Computed values

* antifluorite Rb2O (Fm-3m): r²SCAN magnetization M 0.00 Bohr magnetons per atom
* lonsdaleite Si: r2SCAN+rVV10 magnetization M 0.00 Bohr magnetons per atom
* Sr₂Au₃Cd₅ (Ibam): r²SCAN magnetization M 0.00 Bohr magnetons per atom
* wolframite-type GaTaO₄: r²SCAN magnetization M 0.00 Bohr magnetons per atom
* Sc₃HgO (Pm3̄m): r2SCAN+rVV10 magnetization M 0.00 Bohr magnetons per atom
* RbBiSiS₄ (P2₁/c): r²SCAN magnetization M 0.00 Bohr magnetons per atom
* GdIrSb (Pnma): r2SCAN+rVV10 (remark: the magnetic order is undecided) magnetization M 0.00 Bohr magnetons per atom
* BaHf₄N₆ (Cmcm): HSE06 magnetization M 0.00 Bohr magnetons per atom
* RbBiClF₃ (Pbca): r²SCAN magnetization M 0.00 Bohr magnetons per atom
* ordered MgSn₀.₅Ge₀.₅As₀.₀₆₂₅P₁.₉₃₇₅ (P1): r2SCANh magnetization M 0.00 Bohr magnetons per atom
* AgCuIn₂Sn₂S₈ (C222₁): r2SCAN+rVV10 magnetization M 0.00 Bohr magnetons per atom
* NbB (Fm3̄m): r²SCAN magnetization M 0.00 Bohr magnetons per atom
* Li₃W₂N₅ (I4₁): r²SCAN magnetization M 0.00 Bohr magnetons per atom
* red bronze KMo₃O₉ (C2/m): r²SCAN magnetization M 0.00 Bohr magnetons per atom
* Y₃TaN₄ (Cmmm): r²SCAN magnetization M 0.00 Bohr magnetons per atom
* YVO4 (Cmcm): r²SCAN magnetization M 0.00 Bohr magnetons per atom